ordered Hf0.5Zr0.5O2 (space group Pc)
functional: PBE
remark: doubtful
⟨dNN⟩: 2.087 Å

rhombohedral Sb (space group R-3m), silicon substitutional, 1 out of 32
functional: r2SCAN
substitution energy E_sub: 0.76 eV

face-centered tetragonal In, (100) surface, 16.8 Å thick film
functional: r2SCAN+SOC
remark: doubtful: it includes the strain energy of another functional's geometry
surface energy σ: 0.38 J/m²
expt.: In (I4/mmm): mean surface energy = 0.6 J/m²

TiAu2 intermetallic, (001)-oriented slab, thickness ~13 Å, Hg replacing the outermost Au atoms
functional: WC
density of electronic states g(E) within roughly 0.2 eV on either side of the Fermi level: 0.687 states/eV per atom
largest on-site spin moment: 0.412 μB

ZrNCl (space group R-3m), 2D sheet, 1L
functional: r2SCAN
hole effective mass (harmonic mean over directions): 2.212 mₑ

Sc4Al3GaO12 (scandium aluminum gallium oxide) (space group R3)
functional: r2SCAN0
remark: doubtful: it includes the strain energy of another functional's geometry
ΔH_mix relative to ScGaO3 (R32) and ScAlO3 (R32): 0.123 meV per atom

Hf2ZrTiN4 (hafnium zirconium titanium nitride) (space group P2/m), tin at the titanium position, 1 out of 4
functional: PET-OMAD-S (machine-learned potential)
substitution energy E_sub: 6.09 eV

InCl (indium chloride) (space group Cmcm), (001) surface, 11.2 Å thick film
functional: HSE06@PBE
calculated electronic band gap: 2.35 eV